| compound | space group | system | method | calculated E$_g$^dir [eV] |
|---|---|---|---|---|
| Sc2CuInO5 | P3m1 | at 3 GPa | DFT-HSE06 | 0.184 |
| trigonal Na$_2$CdSTe | P3m1, #156 | - | B3PW91 | 2.515 |